Calculated properties

| formula | system | functional | remark | isotropic hyperfine coupling constant of ¹⁷⁷Hf [MHz] | ¹⁷⁷Hf anisotropic hyperfine parameter b (A∥ = a + 2b) [MHz] |
|---|---|---|---|---|---|
| baddeleyite-type HfO₂ | lanthanum-for-hafnium substitution paired with a nitrogen-for-oxygen substitution, charge -1, spin 1/2, on the O site with 4 Hf at a mean 2.20 Å, about C1 symmetry, nucleus: Hf with 6 O at 2.04 to 2.32 Å and 1 N at 2.17 Å, 2.17 Å from the atom with the most spin | PBEsol on HSE06 geometries | this charge is never the stable one; the isotropic part lacks core polarization | -17.2 | -0.63 |